Computed values

Cu1 Nd2 O14 S2 Te2 (P-1, no. 2) by r2SCAN+U => Vzz at the S nucleus 2.13 ×10²¹ V/m², sulfur electric field gradient (EFG) asymmetry parameter 0.88, modulus of the sulfur nuclear quadrupole coupling e²Qq/h 3.58 MHz, highest NQR transition frequency for S 2.01 MHz
Cu4 Sn1 Sr1 (F-43m, no. 216) by DFT (r2SCAN) => Vzz at the Sr nucleus 0.00 ×10²¹ V/m², Vzz at the Cu nucleus -5.11 ×10²¹ V/m², copper electric field gradient (EFG) asymmetry parameter 0.00, modulus of the copper nuclear quadrupole coupling e²Qq/h 27.2 MHz, highest NQR transition frequency for Cu 13.6 MHz, Vzz at the Sn nucleus 0.00 ×10²¹ V/m²
RuCuZn4 (Cmmm) by DFT (r2SCAN) => Vzz at the Ru nucleus 7.42 ×10²¹ V/m², ruthenium electric field gradient (EFG) asymmetry parameter 0.36, modulus of the ruthenium nuclear quadrupole coupling e²Qq/h 82.5 MHz, highest NQR transition frequency for Ru 24.2 MHz, Vzz at the Cu nucleus -8.15 ×10²¹ V/m², copper electric field gradient (EFG) asymmetry parameter 0.08
Ag2RuBr4F2 (C2/m) by r2SCAN+rVV10 => Vzz at the Br nucleus 26.6 ×10²¹ V/m², bromine electric field gradient (EFG) asymmetry parameter 0.34, modulus of the bromine nuclear quadrupole coupling e²Qq/h 198 MHz, highest NQR transition frequency for Br 101 MHz, Vzz at the F nucleus 11.5 ×10²¹ V/m², fluorine electric field gradient (EFG) asymmetry parameter 0.06
Ni6 Si1 Te2 (I4mm, no. 107) by DFT (r2SCAN) => Vzz at the Si nucleus -1.01 ×10²¹ V/m², silicon electric field gradient (EFG) asymmetry parameter 0.00
C2 Li1 O6 Tl1 (R-3, no. 148) by DFT (r2SCAN) => Vzz at the Li nucleus -0.045 ×10²¹ V/m², lithium electric field gradient (EFG) asymmetry parameter 0.00, modulus of the lithium nuclear quadrupole coupling e²Qq/h 0.044 MHz, highest NQR transition frequency for Li 0.022 MHz, Vzz at the Tl nucleus -2.67 ×10²¹ V/m², thallium electric field gradient (EFG) asymmetry parameter 0.00
C16H14O4S (P-1, no. 2) by r2SCAN+rVV10 => Vzz at the S nucleus 16.3 ×10²¹ V/m², sulfur electric field gradient (EFG) asymmetry parameter 0.52, modulus of the sulfur nuclear quadrupole coupling e²Qq/h 27.3 MHz, highest NQR transition frequency for S 14.3 MHz
Ba3 Pd2 (R-3, no. 148) by DFT (r2SCAN) => Vzz at the Pd nucleus -7.58 ×10²¹ V/m², palladium electric field gradient (EFG) asymmetry parameter 0.26, modulus of the palladium nuclear quadrupole coupling e²Qq/h 121 MHz, highest NQR transition frequency for Pd 35.8 MHz
Hf2 S2 Se1 (Immm, no. 71) by DFT (r2SCAN) => Vzz at the Hf nucleus -5.51 ×10²¹ V/m², hafnium electric field gradient (EFG) asymmetry parameter 0.27, modulus of the hafnium nuclear quadrupole coupling e²Qq/h 449 MHz, highest NQR transition frequency for Hf 95.5 MHz, Vzz at the Se nucleus -13.4 ×10²¹ V/m², selenium electric field gradient (EFG) asymmetry parameter 0.19
Al1 Ga1 Y1 (Pnma, no. 62) by DFT (r2SCAN) => Vzz at the Y nucleus -0.99 ×10²¹ V/m², yttrium electric field gradient (EFG) asymmetry parameter 0.17, Vzz at the Ga nucleus 5.48 ×10²¹ V/m², gallium electric field gradient (EFG) asymmetry parameter 0.16, modulus of the gallium nuclear quadrupole coupling e²Qq/h 22.7 MHz, highest NQR transition frequency for Ga 11.4 MHz
Ac1 O6 Rh1 Sn1 (P-31c, no. 163) by DFT (r2SCAN) => Vzz at the O nucleus 7.02 ×10²¹ V/m², oxygen electric field gradient (EFG) asymmetry parameter 0.65, modulus of the oxygen nuclear quadrupole coupling e²Qq/h 4.34 MHz, highest NQR transition frequency for O 1.22 MHz
F1 P3 Sr6 (Cmc21, no. 36) by r2SCAN+rVV10 => Vzz at the F nucleus -0.46 ×10²¹ V/m², fluorine electric field gradient (EFG) asymmetry parameter 0.24
AgGaI3Br (P1) by r2SCAN+rVV10 => Vzz at the Br nucleus 34.9 ×10²¹ V/m², bromine electric field gradient (EFG) asymmetry parameter 0.50, modulus of the bromine nuclear quadrupole coupling e²Qq/h 260 MHz, highest NQR transition frequency for Br 136 MHz
Al2 Mg3 Y2 (Cmmm, no. 65) by DFT (r2SCAN) => Vzz at the Y nucleus -3.93 ×10²¹ V/m², yttrium electric field gradient (EFG) asymmetry parameter 0.18, Vzz at the Al nucleus 1.66 ×10²¹ V/m², aluminum electric field gradient (EFG) asymmetry parameter 0.40, modulus of the aluminum nuclear quadrupole coupling e²Qq/h 5.90 MHz, highest NQR transition frequency for Al 1.72 MHz
As1 B2 Ge1 Ta4 (P-6m2, no. 187) by DFT (r2SCAN) => Vzz at the Ge nucleus -13.5 ×10²¹ V/m², germanium electric field gradient (EFG) asymmetry parameter 0.00, modulus of the germanium nuclear quadrupole coupling e²Qq/h 64.1 MHz, highest NQR transition frequency for Ge 10.7 MHz, Vzz at the B nucleus 0.00 ×10²¹ V/m², Vzz at the As nucleus -2.82 ×10²¹ V/m²
MgAgZn3 (P21/m) by DFT (r2SCAN) => Vzz at the Mg nucleus 1.03 ×10²¹ V/m², magnesium electric field gradient (EFG) asymmetry parameter 0.38, modulus of the magnesium nuclear quadrupole coupling e²Qq/h 4.94 MHz, highest NQR transition frequency for Mg 1.44 MHz, Vzz at the Ag nucleus -1.31 ×10²¹ V/m², silver electric field gradient (EFG) asymmetry parameter 0.60
cobaltarthurite (CoFe2(AsO4)2(OH)2·4H2O) by r2SCAN+U => Vzz at the As nucleus -5.73 ×10²¹ V/m², arsenic electric field gradient (EFG) asymmetry parameter 0.87, modulus of the arsenic nuclear quadrupole coupling e²Qq/h 43.1 MHz, highest NQR transition frequency for As 24.1 MHz
Ge1 Sc1 Zn2 (P4/mmm, no. 123) by DFT (r2SCAN) => Vzz at the Sc nucleus 0.47 ×10²¹ V/m², scandium electric field gradient (EFG) asymmetry parameter 0.00, modulus of the scandium nuclear quadrupole coupling e²Qq/h 2.48 MHz, highest NQR transition frequency for Sc 0.531 MHz, Vzz at the Zn nucleus -2.76 ×10²¹ V/m², zinc electric field gradient (EFG) asymmetry parameter 0.94
Ac1 Cu2 Ge1 Si1 (I4mm, no. 107) by DFT (r2SCAN) => Vzz at the Ac nucleus 4.94 ×10²¹ V/m², actinium electric field gradient (EFG) asymmetry parameter 0.00, Vzz at the Cu nucleus -1.10 ×10²¹ V/m², copper electric field gradient (EFG) asymmetry parameter 0.24, modulus of the copper nuclear quadrupole coupling e²Qq/h 5.85 MHz, highest NQR transition frequency for Cu 2.95 MHz
Cu1 Ni3 Sc2 (P63/mmc, no. 194) by DFT (r2SCAN) => Vzz at the Sc nucleus 0.03 ×10²¹ V/m², Vzz at the Ni nucleus -3.44 ×10²¹ V/m², nickel electric field gradient (EFG) asymmetry parameter 0.11, modulus of the nickel nuclear quadrupole coupling e²Qq/h 13.5 MHz, highest NQR transition frequency for Ni 6.74 MHz, Vzz at the Cu nucleus -3.62 ×10²¹ V/m²
CsTlAl2Cl8 (R-3) by r2SCAN+rVV10 => Vzz at the Al nucleus -0.142 ×10²¹ V/m², aluminum electric field gradient (EFG) asymmetry parameter 0.00, modulus of the aluminum nuclear quadrupole coupling e²Qq/h 0.503 MHz, highest NQR transition frequency for Al 0.151 MHz
Al1 B1 Ir2 Y1 (Cmcm, no. 63) by DFT (r2SCAN) => Vzz at the B nucleus -2.27 ×10²¹ V/m², boron electric field gradient (EFG) asymmetry parameter 0.07, modulus of the boron nuclear quadrupole coupling e²Qq/h 2.23 MHz, highest NQR transition frequency for B 1.12 MHz
Sr3CeTh2N6 (C2/m) by DFT (r2SCAN) => Vzz at the Ce nucleus 14.5 ×10²¹ V/m², cerium electric field gradient (EFG) asymmetry parameter 0.00, Vzz at the Th nucleus 38.1 ×10²¹ V/m², thorium electric field gradient (EFG) asymmetry parameter 0.01, modulus of the thorium nuclear quadrupole coupling e²Qq/h 2865 MHz, highest NQR transition frequency for Th 859 MHz
Ta1 V4 W3 (Pmmm, no. 47) by DFT (r2SCAN) => Vzz at the Ta nucleus 3.89 ×10²¹ V/m², tantalum electric field gradient (EFG) asymmetry parameter 0.36, modulus of the tantalum nuclear quadrupole coupling e²Qq/h 298 MHz, highest NQR transition frequency for Ta 63.0 MHz